orthorhombic AgInTe2 (space group Pna2_1) was studied in r²SCAN+rVV10, where its shear modulus equals 13.3 GPa, its Young's modulus equals 36.2 GPa, its Poisson ratio equals 0.36, its density equals 5.93 g/cm³, its hydrostatic bulk modulus equals 43.9 GPa and its universal anisotropy index equals 0.30. When AgInTe2 (chalcopyrite, I-42d) is measured, the density is 6.12 g/cm³ (X-ray) and the bulk modulus is 29.6 GPa.

Within r²SCAN, La2Ni5Ir5 (space group Pmmm) is found to have a shear modulus of 84.9 GPa, a Young's modulus of 223 GPa, a Poisson ratio of 0.32, a density of 13.4 g/cm³, a hydrostatic bulk modulus of 201 GPa and a universal anisotropy index of 0.10.